DFT results

Formula & System & Method & Remark & Result \\
\hline
a-InGaO (In:Ga = 1:5) & Ga atom (neighbours O at 1.81, 1.82, 1.89 and 1.95 Å; nearest metal In at 3.16 Å; 2.56 Å from the defect) at interstitial H (charge +1; as a hydroxyl; nearest metals Ga at 2.4 Å, Ga at 2.5 Å, Ga at 2.6 Å, In at 2.8 Å and Ga at 2.8 Å) & HSE06 ΔSCF on r²SCAN geometries & not checked against measurements; a learned potential made the glass; without the cell's charged background, about 0.2 eV higher per unit of positive charge & Ga 2p core-level shift (CLS) from the mean Ga binding energy in the pristine film 0.39 eV \\
a-InGaO (In:Ga = 1:2) & Ga atom (neighbours O at 1.84, 1.88, 1.95 and 1.97 Å; H at 1.80 Å; nearest metal Ga at 2.76 Å; 1.8 Å from the defect) at interstitial H (charge -1; as H on metal; nearest metals Ga at 1.8 Å, In at 2.0 Å, In at 2.1 Å, Ga at 3.0 Å and Ga at 3.6 Å) & r²SCAN ΔSCF & not checked against measurements; a learned potential made the glass; usually not the lowest form at this charge; without the cell's charged background, about 0.2 eV higher per unit of positive charge & Ga 2p core-level shift (CLS) from the mean Ga binding energy in the pristine film 0.03 eV \\
Al$_{0.25}$Ga$_{0.75}$N/GaN(0001) with the Al$_{0.25}$Ga$_{0.75}$N coherently strained to the substrate & Ga atom (bonded to 3 N at 1.97 to 2.08 Å and 1 Ga at 2.67 Å; 1.8 Å from the defect's centre; 0.9 Å into the GaN from the interface at the Ga face (0001) of GaN) at an N vacancy (charge -1; 1.6 Å into the GaN from the interface at the Ga face (0001) of GaN) in a stack & r²SCAN ΔSCF on HSE06 geometries & atoms' shifts narrowly missed their lab check; one small model of the interface; the alloy is an ordered stand-in & Ga 2p core-level shift relative to the same atom in the defect-free structure -0.85 eV \\
amorphous In-Ga-Zn oxide (In:Ga:Zn = 1:1:4) & Ga atom (neighbours O at 1.84, 1.85 and 1.87 Å; H at 1.64 Å; nearest metal Zn at 2.98 Å; 1.64 Å from the defect) at an O vacancy holding one H (charge +1; as H on metal; the missing O was bonded to 1 In, 1 Ga and 2 Zn; nearest metals Ga at 1.8 Å, Zn at 2.0 Å, In at 2.5 Å, Zn at 2.6 Å and Ga at 3.2 Å) & r²SCAN ΔSCF & not checked against measurements; a learned potential made the glass; without the cell's charged background, about 0.2 eV higher per unit of positive charge & Ga 2p core-level shift (CLS) from the mean Ga binding energy in the pristine film 0.38 eV \\
amorphous Ga2O3 & Ga atom (with a share of the trapped electrons; neighbours O at 1.90, 1.96 and 1.97 Å; nearest metal Ga at 2.73 Å; 1.25 Å from the defect) at an O vacancy (charge 0; the missing O was bonded to 4 Ga; nearest metals Ga at 1.2 Å, Ga at 1.7 Å, Ga at 2.2 Å, Ga at 2.5 Å and Ga at 3.5 Å) & HSE06 ΔSCF on r²SCAN geometries & not checked against measurements; a learned potential made the glass & Ga 2p core-level shift (CLS) from the mean Ga binding energy in the pristine film -0.58 eV \\
a-GaZnO (Ga:Zn = 1:1) & Ga atom (with a share of the trapped electrons; neighbours O at 1.86 and 1.94 Å; H at 1.59 Å; nearest metal Zn at 2.39 Å; 1.39 Å from the defect) at an O vacancy with one H 2.4 Å away (charge -1; as H on metal; the missing O was bonded to 1 Ga and 2 Zn; the metals nearest to the vacant site are Ga at 1.4 Å, Zn at 1.6 Å, Zn at 1.7 Å, Ga at 3.3 Å and Ga at 3.4 Å) & r²SCAN ΔSCF & not checked against measurements; a learned potential made the glass; metals trap two of the electrons; without the cell's charged background, about 0.2 eV higher per unit of positive charge & Ga 2p core-level shift (CLS) from the mean Ga binding energy in the pristine film -0.23 eV \\
a-InGaO (In:Ga = 2:1) & metal atom (of those within 4 Å) whose 1s level changes most at interstitial H (charge +1) & HSE06 ΔSCF on r²SCAN geometries & not checked against measurements; a learned potential made the glass; without the cell's charged background, about 0.2 eV higher per unit of positive charge; some sites include a lasting rearrangement of the glass & Ga 2p core-level shift (CLS) averaged over 14 Ga sites and referenced to the mean Ga binding energy in the defect-free film 0.15 eV; Ga 2p CLS (min. of 14 Ga sites, site BE minus average Ga BE in the defect-free film) -0.32 eV; highest Ga 2p core-level shift among 14 Ga sites, relative to the mean Ga 2p binding energy of the defect-free film 0.38 eV; Ga 2p core-level shift (CLS) averaged over the 7 sites with 4 O as bonded neighbours and referenced to the mean Ga binding energy in the defect-free film 0.12 eV; Ga 2p core-level shift (CLS) averaged over the 4 sites with 5 O as bonded neighbours and referenced to the mean Ga binding energy in the defect-free film 0.18 eV; Ga 2p core-level shift (CLS) averaged over the 3 sites with 6 O as bonded neighbours and referenced to the mean Ga binding energy in the defect-free film 0.21 eV \\